Simulation summary

Formula & Space group & Case & Functional & Remark & Result \\
\hline
L11 PtPd & R-3m & - & r2SCAN & - & density of states N(E) averaged over approximately E$_{F}$ ± 0.2 eV 1.799 states/eV per atom; mean Fermi velocity ⟨v$_{F}$⟩ 3.573 10⁵ m/s; ħω_p (directional average) 7.654 eV; in-plane Drude plasma frequency 7.897 eV; bare c-axis plasma frequency ω$_{p}$,c 7.142 eV; direction-averaged resistivity scaling figure of merit (ρ$_{0λ}$) 4.501 10⁻¹⁶ Ω m² \\
NiY2GeO6 & R-3 & - & PBEsol+SOC & - & net magnetization 0.20 μB/atom \\
cesium orthoarsenate & P6$_{3}$, #173 & - & PBEsol & doubtful & unit cell dimension a 9.411 Å; cell length c 6.023 Å \\
KAcTe$_{2}$ & R$\bar{3}$m, #166 & - & r2SCAN+D3(BJ)-ATM & - & relative permittivity ε$_{r}$ (electronic contribution, averaged over directions) 5.154; n$_{avg}$ (long-wavelength limit, mean over directions) 2.270; linear birefringence (e-ray index minus o-ray index) -0.274 \\
YTlSSe & P$\bar{6}$m2, #187 & -3.6% [0001] uniaxial strain, lateral dimensions fixed & HSE06 & - & computed E$_{g}$ (direct) 2.884 eV; strain-induced change in total energy 9.387 meV/atom; stress along the uniaxial loading direction (positive for tension) -3.098 GPa \\
Mg2LaPt2 & I4/mmm & - & rVV10 & - & density of states N(E) averaged over approximately E$_{F}$ ± 0.2 eV 0.453 states/eV per atom \\
Ba$_{4}$SiGeS$_{4}$Se$_{4}$ & Pm, #6 & uniaxial strain ∥ [010]: +0.75% & r2SCAN+D3(BJ)-ATM & - & strain-induced change in total energy 0.292 meV/atom; stress along the uniaxial loading direction (positive for tension) 0.427 GPa \\
vanadia & P$\bar{1}$, #2 & uniaxial strain ∥ [100]: +2% & HSE06+D3(BJ) & - & strain-induced change in total energy 0.469 meV/atom; stress along the uniaxial loading direction (positive for tension) 0.588 GPa \\
TiMoGeC$_{3}$ & P3m1, #156 & - & PET-MAD-S 1.6 (machine-learned potential) & without LO-TO splitting & highest phonon wavenumber at q = 0 (without LO–TO splitting) 732 1/cm \\
Cu$_{3}$SbTe$_{2}$S$_{2}$ & Cmm2, #35 & - & HSE06 & - & computed electronic band gap 0.00 eV \\
Mg$_{4}$Pt$_{2}$GaGe & P$\bar{6}$m2, #187 & - & PBEsol & without LO-TO splitting & highest phonon wavenumber at q = 0 (without LO–TO splitting) 329 1/cm \\
Hf$_{2}$TiCoV$_{4}$Ge$_{4}$ & Amm2, #38 & - & SG4 & - & atomic volume 15.2 Å^3/atom \\
platinum monosulfide & P4$_{2}$/mmc, #131 & - & PBEsol & - & compression modulus 149 GPa \\
ZrTi$_{3}$C$_{4}$ & Cmmm, #65 & - & HSE06 & - & computed electronic band gap 0.00 eV \\
Cd$_{2}$Zn$_{2}$SSe$_{3}$ & P3m1, #156 & - & PET-OMAD-S (machine-learned potential) & - & elastic stiffness c44 16.70 GPa; ν (Hill average) 0.344; v$_{L}$ (polycrystal) 3.979 km/s; transverse wave speed c$_{T}$ in a polycrystalline solid 1.938 km/s; Debye temperature from elastic constants 223.7 K \\
anti-CdCl2-type diyttrium carbide & - & - & LAK & - & density of states N(E) averaged over approximately E$_{F}$ ± 0.2 eV 0.593 states/eV per atom; mean Fermi velocity ⟨v$_{F}$⟩ 1.949 10⁵ m/s \\